Calculations on Al2 As3 In5 P4 in #160 (+0.8% biaxial strain in the (0001) plane) with GFN1-xTB (tight binding) yield a strain energy per atom of 1.092 meV per atom and a half-trace of the in-plane stress tensor (compression negative) of 0.843 GPa. Calculations on 2H-zinc(II) selenide (+1% uniaxial strain along [11-20]) with DFT-PBEsol yield a strain energy per atom of 0.473 meV per atom and an applied uniaxial stress (σ > 0 for tension) of 0.764 GPa. Calculations on Al2 As3 Ga2 P1 in #42 (+1.5% biaxial strain in the (001) plane, other dimensions held) with OFR2 yield a strain energy per atom of 4.672 meV per atom and a half-trace of the in-plane stress tensor (compression negative) of 2.437 GPa. Calculations on Ge1 Se1 Sn1 Te1 in #160 (-3% biaxial strain in the (0001) plane) with DFT-PBEsol yield a strain energy per atom of 13.43 meV per atom and a half-trace of the in-plane stress tensor (compression negative) of -2.773 GPa.